First-principles data

Calculations on a CaFeOSe(013) slab [Pnma] (O termination above Fe, from the bulk band edges) with DFT (r2SCAN) yield an electron affinity of 2.66 eV.
Calculations on a Sr2MnTe2F2(110) slab [P-4m2] (Sr2Te2 termination above MnF2, from the bulk band edges) with hybrid DFT (HSE06) yield an electron affinity of 2.49 eV.
Calculations on a Cu2CdSiSe3S(010) slab [Cm] (Cu termination above Se, from the bulk band edges) with DFT (r2SCAN) yield an electron affinity of 4.51 eV.
With r2SCAN+rVV10, we obtain for an Ag2GaAlTe4(110) slab [I-4] (Te termination above AgGa, from the bulk band edges) an electron affinity of 4.04 eV.
With DFT (r2SCAN), we obtain for an InO(101) slab [I4/mmm] (O termination above In, from the bulk band edges) an electron affinity of 4.16 eV.
Calculations on the (201) surface of Mg4MnO5 [C2/m] (ending in half a plane of O over Mg and O, from the bulk band edges) with hybrid DFT (HSE06) yield an electron affinity of 0.61 eV.
With DFT (r2SCAN), we obtain for a triclinic BiTaO4(01-1) slab (O termination above O and TaO, from the bulk band edges) an electron affinity of 3.58 eV.
With hybrid DFT (HSE06), we obtain for a Cs2RbFe(CN)6(010) slab [P2_1/c] (N (out of CN2) termination above CN (out of CN2), C, Cs, N, C, RbFe, C, N, Cs, C, CN2, CN2 and C, from the bulk band edges) an electron affinity of 4.74 eV.
Calculations on the (0001) surface of Ba2ZnTeO6 [R-3m] (ending in half a plane of Zn over BaO3, from the bulk band edges) with hybrid DFT (HSE06) yield an electron affinity of 0.82 eV.
Calculations on the (001) surface of SnO2 [Pbcn] (ending in O over Sn, O, O, Sn, O, O and Sn, from the bulk band edges) with DFT (r2SCAN) yield an electron affinity of 6.22 eV. Experimentally, SnO2 (rutile, P42/mnm) has an electron affinity of 4.5 eV (approximate, from conduction band minimum versus vacuum).
Calculations on the (110) surface of AgGaTeS [I212121] (ending in AgGaTe2 over S, from the bulk band edges) with r2SCAN+rVV10 yield an electron affinity of 4.43 eV.
With hybrid DFT (HSE06), we obtain for a SnP2O3Cl8(010) slab [P-1] (Cl termination above Cl, Cl and Cl, from the bulk band edges) an electron affinity of 3.53 eV.
With hybrid DFT (HSE06), we obtain for a Sr2NiWO6(100) slab [I4/m] (O termination above O, from the bulk band edges) an electron affinity of 2.75 eV.
With r2SCAN+rVV10, we obtain for a BaMg2Sb2(101) slab [I4/mmm] (a half layer of Ba termination above Mg, from the bulk band edges) an electron affinity of 2.15 eV.
With DFT (r2SCAN), we obtain for the (010) surface of YSc3(BO3)4 [P-1] (ending in O over O and Sc2B2O2, from the bulk band edges) an electron affinity of 2.67 eV.
Calculations on the (001) surface of Ba2Cu(OH)6 [P21/c] (ending in half a plane of H over O, from the bulk band edges) with DFT (r2SCAN) yield an electron affinity of 2.08 eV.
Calculations on a Sr2ZrTe4(010) slab [Pbam] (Te termination above Zr, from the bulk band edges) with hybrid DFT (HSE06) yield an electron affinity of 4.67 eV.
With hybrid DFT (HSE06), we obtain for an ordered Mg0.5Zn0.5S(110) slab [Pmc2_1] (MgZnS2 termination above MgZnS2, from the bulk band edges) an electron affinity of 3.06 eV.
Calculations on the (110) surface of Tl2CdSnTe4 [I-42m] (ending in half a plane of Tl over Te, from the bulk band edges) with hybrid DFT (HSE06) yield an electron affinity of 3.64 eV.
Calculations on the (100) surface of GaAl4P5 [Imm2] (ending in GaAl4P5 over GaAl4P5, from the bulk band edges) with hybrid DFT (HSE06) yield an electron affinity of 3.85 eV.
Calculations on a 6-MnP4(001) slab (P termination above P and Mn, from the bulk band edges) with DFT (r2SCAN) yield an electron affinity of 4.68 eV.
Calculations on the (110) surface of Cd3ZnO4 [Pmn21] (ending in ZnO over CdO, from the bulk band edges) with DFT (r2SCAN) yield an electron affinity of 5.79 eV.
Calculations on a Nd2US5(011) slab [Pnma] (Nd termination above S, from the bulk band edges) with DFT (r2SCAN) (remark: 4f levels left out) yield an electron affinity of 3.53 eV.
With hybrid DFT (HSE06), we obtain for an AgBiW2O8(112) slab [I-4] (O termination above O, from the bulk band edges) an electron affinity of 4.01 eV.
Calculations on a K2Mo2O7(100) slab [P-1] (O termination above O and O, from the bulk band edges) with DFT (r2SCAN) yield an electron affinity of 3.73 eV.
With DFT (r2SCAN), we obtain for a BaSi6ON8(110) slab [Imm2] (a half layer of Ba termination above N, from the bulk band edges) an electron affinity of 0.15 eV.
With hybrid DFT (HSE06), we obtain for a Sr2AgIrO6(001) slab [P-1] (O termination above O and AgIrO, from the bulk band edges) an electron affinity of 5.60 eV.
Calculations on the (11-1) surface of jadeite (NaAlSi2O6) [C2/c] (ending in NaO over SiO, from the bulk band edges) with hybrid DFT (HSE06) yield an electron affinity of 1.01 eV.
With hybrid DFT (HSE06), we obtain for a DyP5(010) slab [P2_1/m] (a half layer of DyP termination above P, from the bulk band edges) (remark: 4f levels left out) an electron affinity of 4.43 eV.
With hybrid DFT (HSE06), we obtain for a Bi2MgO4(001) slab [C2/m] (O termination above Bi, from the bulk band edges) an electron affinity of 2.72 eV.
With r2SCAN+rVV10, we obtain for a CdZn2Te3(101) slab [Cc] (Te termination above CdZn2Te, from the bulk band edges) an electron affinity of 3.84 eV.
With hybrid DFT (HSE06), we obtain for an AgAlSeS(010) slab [Cc] (S termination above Al, from the bulk band edges) an electron affinity of 3.93 eV.